First-principles data

Crystal; Symmetry; Case; Theory; Remark; Result
alpha-iron tetraphosphide; No. 14; at a temperature of 300 K; r2SCAN; -; "phonon thermal conductivity in the a direction inside one 100 nm grain 18 W/mK; lattice contribution to the thermal conductivity along b within one grain of size 100 nm 14 W/mK; lattice contribution to the thermal conductivity along c within one grain of size 100 nm 19 W/mK"
Ag2HgSnSeS3; No. 8; -; r2SCAN + SOC; The undoped crystal's own electrons and holes change the coefficient by 10 μV/K or more up to 10¹⁸ per cm³ at 300 K, up to 10¹⁹ at 600 K and up to 10²⁰ at 900 K, and the second set's often at heavier doping and lower temperature too. Those values, of which some even have their sign reversed, hang on the gap, and on giving electrons and holes the same relaxation time. r2SCAN usually makes a gap too narrow. HSE06 gives these bands a gap of 0.83 eV; "electrical conductivity per relaxation time σ/τ of the undoped material in its most conductive direction at 300 K 0.027 ×10¹⁸ per Ω m s; electrical conductivity per relaxation time σ/τ of the undoped material in its most conductive direction at 600 K 0.54 ×10¹⁸ per Ω m s; electrical conductivity per relaxation time σ/τ of the undoped material in its most conductive direction at 900 K 1.7 ×10¹⁸ per Ω m s; relaxation-time-normalized conductivity at 300 K (undoped, second-highest principal value) 0.021 ×10¹⁸ per Ω m s; relaxation-time-normalized conductivity at 600 K (undoped, second-highest principal value) 0.45 ×10¹⁸ per Ω m s; relaxation-time-normalized conductivity at 900 K (undoped, second-highest principal value) 1.5 ×10¹⁸ per Ω m s"
Y3Au3Sb4; No. 220; CB electrons; HSE06 + SOC; -; "peak thermoelectric power factor per relaxation time at 300 K 11 ×10¹⁰ W/(m K² s); peak thermoelectric power factor per relaxation time at 600 K 29 ×10¹⁰ W/(m K² s); peak thermoelectric power factor per relaxation time at 900 K 45 ×10¹⁰ W/(m K² s)"
BaSrMgSi2O7; No. 4; holes in the valence band; HSE06 + SOC; The holes are so heavy that they may hop rather than move in bands, which the calculation assumes; "Seebeck coefficient α for a doping density of 1e+18/cm³ at 900 K 851 μV K⁻¹; Seebeck coefficient α for a doping density of 1e+19/cm³ at 900 K 652 μV K⁻¹; Seebeck coefficient α for a doping density of 1e+20/cm³ at 900 K 454 μV K⁻¹; Seebeck coefficient α for a doping density of 1e+21/cm³ at 900 K 255 μV K⁻¹"